1. Ga2Al5GeSb8 (P1), close pair: DFT-LDA (remark: doubtful: it includes the strain energy of another functional's geometry) pair interaction energy E$_{int}$ (negative values indicate attraction) -0.028 eV
2. monoclinic Ir$_6$Cu$_6$Al$_{11}$Ga (Cm), large pair separation: SOGGA (remark: doubtful: it includes the strain energy of another functional's geometry) pair interaction energy E$_{int}$ (negative values indicate attraction) 0.008 eV
3. orthorhombic In$_3$Ga$_2$AlGeSb$_5$ (Fmm2), large pair separation: DFT (r2SCAN) pair interaction energy E$_{int}$ (negative values indicate attraction) -0.073 eV
4. monoclinic Cu$_4$Al$_7$NiO$_{16}$ (P2/m), large pair separation: PET-OMat-S (machine-learned potential) (remark: doubtful: the cells may differ in a second way, such as a distortion that only some of them made, so their differences needn't come from the stated change) pair interaction energy E$_{int}$ (negative values indicate attraction) 0.102 eV
5. orthorhombic La$_2$Nb$_{25}$C$_{27}$ (Immm), close dopant pair: hybrid DFT (HSE06) (remark: doubtful: it includes the strain energy of another functional's geometry) pair interaction energy E$_{int}$ (negative values indicate attraction) -0.826 eV
6. Na10Pd5S9O (Cm), close pair: vdW-DF-cx (remark: doubtful: it includes the strain energy of another functional's geometry) pair interaction energy E$_{int}$ (negative values indicate attraction) -0.335 eV
7. Ga10Al6PSe13S2 (P3m1), middle pair: B3LYP (remark: doubtful: it includes the strain energy of another functional's geometry) pair interaction energy E$_{int}$ (negative values indicate attraction) -0.353 eV
8. monoclinic Ti$_9$Ge$_2$Te$_{16}$ (C2/m), intermediate defect pair: MACE-MPA-0 (machine-learned potential) (remark: doubtful: it includes the strain energy of another functional's geometry) pair interaction energy E$_{int}$ (negative values indicate attraction) -0.122 eV
9. monoclinic ordered Ca$_2$Pt$_4$Al$_{2.5}$Ga$_{0.5}$Si (C2), close dopant pair: DFT-LDA (remark: doubtful: it includes the strain energy of another functional's geometry) pair interaction energy E$_{int}$ (negative values indicate attraction) 0.006 eV
10. NaSc₇C₆ (P1), close pair: DFT (r2SCAN) (remark: doubtful: it includes the strain energy of another functional's geometry) pair interaction energy E$_{int}$ (negative values indicate attraction) 0.306 eV
11. monoclinic In$_8$P$_2$SnAs$_5$ (P2), intermediate defect pair: mBEEF (remark: doubtful: it includes the strain energy of another functional's geometry) pair interaction energy E$_{int}$ (negative values indicate attraction) -0.114 eV
12. monoclinic Ge$_8$SnSe$_7$ (Pm), intermediate defect pair: r2SCAN+rVV10 (remark: doubtful) pair interaction energy E$_{int}$ (negative values indicate attraction) -0.330 eV
13. Sn6GaGe8C3 (P1), far pair: DFT (r2SCAN) (remark: doubtful) pair interaction energy E$_{int}$ (negative values indicate attraction) -0.158 eV
14. Pb4Cd2Sn2AsTe7 (P1), close pair: hybrid DFT (HSE06) (remark: doubtful: it includes the strain energy of another functional's geometry) pair interaction energy E$_{int}$ (negative values indicate attraction) 0.096 eV
15. Na3Ag3Mn3Te5S (P3), far pair: PET-OMat-S (machine-learned potential) (remark: not the ground state) pair interaction energy E$_{int}$ (negative values indicate attraction) -0.049 eV
16. orthorhombic Pd$_7$WAl$_{16}$ (Fmmm), close dopant pair: revTPSS (remark: doubtful: it includes the strain energy of another functional's geometry) pair interaction energy E$_{int}$ (negative values indicate attraction) -0.581 eV
17. monoclinic Hg$_3$Zn$_5$FeSe$_9$ (Cm), close dopant pair: DFT (r2SCAN) (remark: doubtful: the cells may differ in a second way, such as a distortion that only some of them made, so their differences needn't come from the stated change) pair interaction energy E$_{int}$ (negative values indicate attraction) -0.197 eV
18. monoclinic Zr$_2$Sn$_4$S$_5$ClSe$_6$ (Cm), large pair separation: mBEEF (remark: doubtful: it includes the strain energy of another functional's geometry) pair interaction energy E$_{int}$ (negative values indicate attraction) 0.208 eV
19. In6Ga2P2As5Te (P3m1), far pair: DFT-LDA (remark: doubtful: it includes the strain energy of another functional's geometry) pair interaction energy E$_{int}$ (negative values indicate attraction) 0.272 eV
20. monoclinic ZnIn$_6$P$_5$As$_2$ (C2), close dopant pair: r2SCAN+SOC (remark: doubtful: it includes the strain energy of another functional's geometry) pair interaction energy E$_{int}$ (negative values indicate attraction) 0.121 eV
21. ScTi7In2C4P2 (Aem2), far pair: DFT (r2SCAN) (remark: doubtful: the cell, or its vacuum, may be too small for this result) pair interaction energy E$_{int}$ (negative values indicate attraction) -0.042 eV
22. triclinic Sc$_7$BiTe$_2$Se$_2$ (P1), intermediate defect pair: optB86b-vdW (remark: doubtful: it includes the strain energy of another functional's geometry) pair interaction energy E$_{int}$ (negative values indicate attraction) -1.637 eV
23. monoclinic VAu$_7$Cu$_8$ (C2/m), large pair separation: DFT-LDA (remark: doubtful: it includes the strain energy of another functional's geometry) pair interaction energy E$_{int}$ (negative values indicate attraction) -0.132 eV
24. orthorhombic Ru$_4$SeCl$_9$Br$_2$ (Pmm2), large pair separation: HSE06+D3(BJ) (remark: doubtful: it includes the strain energy of another functional's geometry) pair interaction energy E$_{int}$ (negative values indicate attraction) 0.344 eV
25. monoclinic Ta$_9$Zn$_2$Pd$_{25}$ (C2), large pair separation: rev-vdW-DF2 (remark: doubtful: it includes the strain energy of another functional's geometry) pair interaction energy E$_{int}$ (negative values indicate attraction) 0.426 eV
26. Y₇PbN₈ (P4/mmm), far pair: DFT (PBEsol) (remark: doubtful) pair interaction energy E$_{int}$ (negative values indicate attraction) -0.223 eV
27. tetragonal CdIn$_5$Al$_2$Sb$_8$ (I-4), large pair separation: PET-MAD-S 1.6 (machine-learned potential) pair interaction energy E$_{int}$ (negative values indicate attraction) 0.116 eV
28. monoclinic Nb$_2$Pt$_2$S$_7$Br (Cm), close dopant pair: HSE06+D3(BJ) (remark: doubtful: it includes the strain energy of another functional's geometry) pair interaction energy E$_{int}$ (negative values indicate attraction) 1.040 eV
29. monoclinic Pt$_3$Pd$_3$S$_{11}$Cl (Cm), close dopant pair: PBE0 (remark: doubtful: it includes the strain energy of another functional's geometry) pair interaction energy E$_{int}$ (negative values indicate attraction) 0.328 eV
30. triclinic Fe$_8$NiGa$_3$ (P-1), intermediate defect pair: DFT (PBEsol) (remark: doubtful: the cells may differ in a second way, such as a distortion that only some of them made, so their differences needn't come from the stated change) pair interaction energy E$_{int}$ (negative values indicate attraction) -0.018 eV
31. triclinic Sn$_3$InGe$_{11}$C$_3$ (P1), close dopant pair: DFT (r2SCAN) (remark: doubtful: the cells may differ in a second way, such as a distortion that only some of them made, so their differences needn't come from the stated change) pair interaction energy E$_{int}$ (negative values indicate attraction) -0.144 eV
32. triclinic Ga$_9$Al$_6$P$_3$As$_{10}$Te$_2$ (P1), close dopant pair: DFT (r2SCAN) (remark: doubtful: a label or description may not fit the structure that was computed) pair interaction energy E$_{int}$ (negative values indicate attraction) 0.091 eV